Simulation summary

zinc-blende indium phosphide [F$\bar{4}$3m], Sc atom occupying an In lattice site, 1 in every 16 substituted
functional: LDA
substitution energy E$_{sub}$: -1.2 eV

Ta$_3$S$_4$ [P6$_3$/m]
functional: HSE06
theoretical electronic band gap: 0.0 eV

FeCo3Ge [Cmcm], (001) surface, 7.9 Å film
functional: MS-B86bl
DOS within ~0.2 eV of E$_F$: 0.582 states/eV per atom
spin polarization near the Fermi level: -24.34 %
largest on-site spin moment: 3.065 μ_B

cesium hexachloroosmate (Cs$_2$OsCl$_6$) [Fm$\bar{3}$m]
functional: PBEsol
DOS within ~0.4 eV of E$_F$: 0.459 states/eV per atom
spin polarization near the Fermi level: -88.38 %
largest on-site spin moment: 1.415 μ_B